Calculated properties

Li2Co3NbO8 in R-3m, rhombohedral, neutral O self-interstitial, 28-site supercell / PBEsol / maximum host-atom displacement Δr_max: 0.771 Å
HfRu in Cmmm, orthorhombic, neutral interstitial H, -2% biaxial strain in the (110) plane, 32-atom supercell / PBEsol / maximum host-atom displacement Δr_max: 0.116 Å
pyrite-type PtSb2 in Pa-3, neutral N interstitial, 24-atom cell / r²SCAN / maximum host-atom displacement Δr_max: 0.599 Å
Na2HgO2 in I4/mmm, neutral F interstitial, 25-atom cell / PBE / maximum host-atom displacement Δr_max: 0.132 Å
B1 VC, neutral interstitial N, 32-site supercell / PBEsol / maximum host-atom displacement Δr_max: 0.284 Å
Na2ZnS2 in Ibam, orthorhombic, neutral S vacancy defect, 30-site supercell / PBE / maximum host-atom displacement Δr_max: 0.454 Å
TaW in Cmmm, orthorhombic, neutral interstitial N, 32-site supercell / PBE / maximum host-atom displacement Δr_max: 0.326 Å
Hf2IrAgSn2 in R3m, rhombohedral, neutral Hf self-interstitial, 24-site supercell / LDA / maximum host-atom displacement Δr_max: 0.132 Å
LiAuS in Fddd, orthorhombic, neutral Li self-interstitial, 24-site supercell / PBE / maximum host-atom displacement Δr_max: 0.409 Å
Li2NbBiO6 in R3, rhombohedral, neutral Bi self-interstitial, 40-site supercell / PBE / maximum host-atom displacement Δr_max: 3.321 Å
6H-LiBa3Ru2O9, neutral O self-interstitial, 30-site supercell / PBE (remark: not the ground state; doubtful) / maximum host-atom displacement Δr_max: 0.592 Å
Mg2SnGeO6 in R3, neutral Sn interstitial, 40-atom cell / PBEsol / maximum host-atom displacement Δr_max: 0.739 Å
Hf4ZrN5 in R-3m, rhombohedral, neutral interstitial C, 30-site supercell / PBEsol / maximum host-atom displacement Δr_max: 1.310 Å
AlBNP in R3m, rhombohedral, neutral P self-interstitial, 28-site supercell / PBE+D3(BJ) / maximum host-atom displacement Δr_max: 1.365 Å
Ba3AlNbO7 in I4mm, tetragonal, neutral Ba self-interstitial, 24-site supercell / PBEsol / maximum host-atom displacement Δr_max: 0.556 Å
TaWSSe3 in P3m1, trigonal, neutral interstitial Cu, 24-site supercell / PBE+D3(BJ) / maximum host-atom displacement Δr_max: 0.119 Å
SnP3 in R-3m, neutral P interstitial, 32-atom cell / PBE / maximum host-atom displacement Δr_max: 0.688 Å
Si2GeSn in P3m1, trigonal, neutral interstitial H, 36-site supercell / PBE / maximum host-atom displacement Δr_max: 0.478 Å
Cd3SSeTe in P3m1, trigonal, neutral Se self-interstitial, 24-site supercell / PBE / maximum host-atom displacement Δr_max: 1.279 Å
Mn5O8 in C2/m, monoclinic, neutral O self-interstitial, 26-site supercell / PBE (remark: doubtful: this method may have relaxed the cell to another structure than the given one) / maximum host-atom displacement Δr_max: 0.814 Å
Ga2Al5 in R-3m, rhombohedral, neutral interstitial N, 28-site supercell / PBE / maximum host-atom displacement Δr_max: 0.149 Å
IrNi3Si4 in Pm, monoclinic, neutral Ir self-interstitial, 32-site supercell / PBE / maximum host-atom displacement Δr_max: 0.449 Å
MgHfB4 in Pmmm, neutral H interstitial, 24-atom cell / r²SCAN / maximum host-atom displacement Δr_max: 0.089 Å
2H-WSe2 in P63/mmc, hexagonal, neutral interstitial Li, 24-site supercell / rev-vdW-DF2 / maximum host-atom displacement Δr_max: 0.095 Å
rutile MgF2 in P42/mnm, tetragonal, neutral F self-interstitial, -2.4% biaxial strain in the (001) plane, 24-atom supercell / PBEsol / maximum host-atom displacement Δr_max: 0.908 Å
FeAl6 in Cmcm, orthorhombic, neutral interstitial B, 28-site supercell / PBEsol / maximum host-atom displacement Δr_max: 0.265 Å
HfNiSi in I-4m2, tetragonal, neutral Ni self-interstitial, -0.75% biaxial epitaxial strain on (001) (ordered-phase indexing), 24-atom simulation cell / PBE / maximum host-atom displacement Δr_max: 0.091 Å
HfZrGe2O8 in I-4, tetragonal, neutral Hf self-interstitial, 24-site supercell / PBE / maximum host-atom displacement Δr_max: 0.973 Å
Ba2CaWO6 in I4/m, tetragonal, neutral interstitial F, 30-site supercell / PBEsol / maximum host-atom displacement Δr_max: 1.186 Å
In4NPAs2 in P1, neutral O interstitial, 32-atom cell / PBE / maximum host-atom displacement Δr_max: 0.489 Å
Ge3Si5 in Pm, neutral Si interstitial, 32-atom cell / PBE / maximum host-atom displacement Δr_max: 0.208 Å
InAl2Sb3 in P3m1, trigonal, neutral interstitial Cu, 24-site supercell / PBE / maximum host-atom displacement Δr_max: 0.194 Å